Calculated properties

formula, space group, method, remark, "E_mix (ref. Sn4S5Se3 and Sn4S5Te3, both Pm) [meV/atom]"
Sn4S5Te2Se, Pm, PET-OMAD-S (machine-learned potential), doubtful: it includes the strain energy of another functional's geometry, 6.836